First-principles data

Within vdW-DF3-opt2, KHBr2 (space group I4/mcm) is found to have an elastic constant C44 of 6.26 GPa, a Poisson's ratio (Hill average) of 0.273, a longitudinal speed of sound in a polycrystal of 2.946 km/s, a transverse speed of sound in a polycrystal of 1.646 km/s and an elastic Debye temperature of 183.1 K.

Within DFT (PBEsol), Cuᵢ⁰ in RaCoTeO₆ (space group P312, trigonal) (27-atom cell) is found to have a density of states within about 0.4 eV of the Fermi level of 0.413 states/eV per atom, a spin polarisation near the Fermi level of -62.48 %, a net spin moment of the cell of 2 μB and a largest spin moment on one atom of 0.512 μB.

DyIr₂Si₂ (space group I4/mmm, tetragonal) was studied in DFT (PBEsol), where its magnetic moment equals 0.95 μB/atom.

Cd₂CuP₂O₈ (space group P1̄, triclinic) was studied in r2SCAN+D3(BJ)-ATM, where its theoretical band gap equals 1.77 eV.

FrAuSe (space group Cmcm) was studied in HSE06 hybrid DFT, where its formation energy equals -0.81 eV/atom.

Within HSE06 hybrid DFT, the (10-10) surface of NaLiNb2Se4 (space group P-3m1) (6.1 Å film) is found to have an ionization potential of 4.81 eV.

Within DFT (PBEsol), the (110) surface of V5Mo4Rh (space group P4/mmm) (8.6 Å film) is found to have a work function of 4.72 eV.

Within HSE06 hybrid DFT, Cuᵢ⁰ in NaRa₂O₆At (space group Fm3̄m, cubic) (30-atom cell, from the pure elements) (remark: doubtful: it includes the strain energy of another functional's geometry) is found to have a formation energy of 3.04 eV.

In_{V} in NbVO₅ (space group Pnma, orthorhombic) (1 in 4) was studied in HSE06 hybrid DFT, where its theoretical widest gap near the Fermi level equals 1.282 eV, its theoretical gap between filled and empty levels equals 1.275 eV and its largest spin moment on one atom equals 0.759 μB.

The (001) surface of LiCaSb (space group Pnma, orthorhombic) (8.2 Å film) was studied in HSE12, where its theoretical smallest direct gap equals 1.523 eV.

Within r2SCAN meta-GGA, the (100) surface of LaPdGeN (space group P4/nmm, tetragonal) (5.9 Å film) is found to have a work function of 2.99 eV.

Within vdW-DF2, CoAg₂Al₂ (space group I4mm, tetragonal) is found to have a density of states within about 0.2 eV of the Fermi level of 0.468 states/eV per atom, a spin polarisation near the Fermi level of 1.44 % and a largest spin moment on one atom of 0.494 μB.

A neutral Rh vacancy in CaRh3Ga2 (space group P6/mmm) (36-atom cell) was studied in r2SCAN meta-GGA, where its density of states within about 0.4 eV of the Fermi level equals 0.518 states/eV per atom.

Within r2SCAN meta-GGA, the (010) surface of SrSbS2I (space group P21/m) (7.9 Å film) is found to have a theoretical band gap of 2.16 eV.

The (101) surface of Ba2LaRh (space group P4/nmm) (8.0 Å film) was studied in r2SCAN meta-GGA, where its mean distance to the nearest neighbour equals 3.106 Å, its distance between the film's outermost nuclei equals 7.022 Å and its shortest distance between two atoms equals 2.566 Å.

Within HISS, the (010) surface of ordered In₁.₅Ga₀.₅NAs (space group Cm, monoclinic) (7.7 Å film) is found to have a theoretical smallest direct gap of 1.688 eV.

Ag₇Cu₃ (space group P4/mmm, tetragonal) was studied in r2SCAN meta-GGA, where its density of states within about 0.2 eV of the Fermi level equals 0.264 states/eV per atom.

The (101) surface of VRh (space group P4/mmm) (4.3 Å film) was studied in DFT (PBEsol) (remark: doubtful: the cells may differ in a second way, such as a distortion that only some of them made, so their differences needn't come from the stated change), where its surface energy equals 2.47 J/m2.

The (010) surface of ScPdAu4 (space group C2/m) (4.3 Å film) was studied in r2SCAN meta-GGA, where its mean distance to the nearest neighbour equals 2.822 Å, its distance between the film's outermost nuclei equals 2.930 Å and its shortest distance between two atoms equals 2.822 Å.

The (100) surface of Ba₄SbTe₂Cl (space group I4/mmm, tetragonal) (13.7 Å film) was studied in r2SCAN meta-GGA, where its ionization potential equals 3.34 eV.

Within r2SCAN meta-GGA, W_{Ti} in TiRh₃ (space group Pm3̄m, cubic) (1 in 8) is found to have a lattice constant a of 3.822 Å, a mean distance from the doped site to its 12 nearest neighbours of 2.689 Å and a change in volume per atom of 0.077 %.

Within DFT (PBEsol), V₄Mo₅ (space group C2/m, monoclinic) is found to have a density of states within about 0.2 eV of the Fermi level of 0.615 states/eV per atom, a shear modulus (Hill average) of 95.98 GPa, a Young's modulus (Hill average) of 254.8 GPa, a Poisson's ratio (Hill average) of 0.327, a longitudinal speed of sound in a polycrystal of 6.488 km/s and a transverse speed of sound in a polycrystal of 3.287 km/s.

Within PET-OMat-S (machine-learned potential), W_{Hf} (site 2 of 2) in Hf₃Ta₄C₇ (space group P1̄, triclinic) (1 in 6) is found to have a substitution energy of 2.62 eV.

Vac_{Zr}⁰ (site 2 of 2) in ordered Hf₀.₂Zr₀.₈C (space group C2/m, monoclinic) (30-atom cell) was studied in r2SCAN meta-GGA, where its mean outward shift of the defect site's first shell of neighbours equals 0.144 Å and its largest shift of a host atom equals 0.147 Å.

The (100) surface of ordered Mg₀.₄Cd₀.₆S₀.₈Se₀.₂ (space group Imm2, orthorhombic) (8.2 Å film) was studied in HSE06 hybrid DFT, where its theoretical smallest direct gap equals 3.076 eV.

The (112̄0) surface of MgYPd₄Sn₂ (space group R3̄m, rhombohedral) (11.5 Å film) was studied in PET-OMAD-S (machine-learned potential), where its surface energy equals 0.96 J/m2.

Within MACE-MPA-0 (machine-learned potential), ordered Mg₀.₂Cd₀.₆Hg₀.₂O (space group Cm, monoclinic) is found to have a formation energy of -1.27 eV/atom.

Within MS0, the (010) surface of InGa₄AlSb₆ (space group Cm, monoclinic) (13.1 Å film) (remark: doubtful: it includes the strain energy of another functional's geometry) is found to have a surface energy of 0.49 J/m2.

Within r2SCAN meta-GGA, the (001) surface of Sr₄IrPd (space group C2/c, monoclinic) (9.6 Å film) is found to have a surface energy of 0.48 J/m2.

Within PBEsol+DMFT, HfV₂H₄ (space group I4₁/a, tetragonal) is found to have a largest lasting moment of a d shell in the paramagnet of 0.251 μB and a largest instantaneous moment of a d shell of 1.880 μB.

CaCu₂Si (space group R3̄m, rhombohedral) was studied in HSE06 hybrid DFT (remark: doubtful: it includes the strain energy of another functional's geometry), where its formation energy equals -0.29 eV/atom.

Cu₆BiAsS₈ (space group F4̄3m, cubic) was studied in r2SCAN meta-GGA, where its density equals 4.967 g/cm³, its mean distance to the nearest neighbour equals 2.297 Å, its lattice constant a equals 10.72 Å, its mean distance from As to its 4 nearest neighbours equals 2.369 Å and its mean distance from Bi to its 4 nearest neighbours equals 2.549 Å.